| Compound | Space group | System | Theory | Volume per atom [Å3/atom] |
|---|---|---|---|---|
| W8NbMo | P-1 | - | PET-OMAD-S (machine-learned potential) | 15.8 |
| Zn3MgS2Se2 | R3m, #160 | +0.5% uniaxial strain along [0001] | DFT (r2SCAN) | 22.0 |
| MoP2 | C2/m, #12 | at 6 GPa | SevenNet-l3i5 (machine-learned potential) | 14.4 |
| NbMo2 | Cmcm | at 2 GPa | hybrid DFT (HSE06) | 16.0 |
| Sn3S2Se2Te2 | P3m1 | - | r2SCAN+rVV10 | 27.2 |
| AlGaN2 | Pmn21, #31 | -3% biaxial strain in the (001) plane | PET-OMat-S (machine-learned potential) | 10.7 |
| Pd9CdIn2 | P-3m1 | - | r2SCAN+rVV10 | 15.7 |
| Mg2ZrPt4Ge | P4/mmm | - | rVV10 | 17.3 |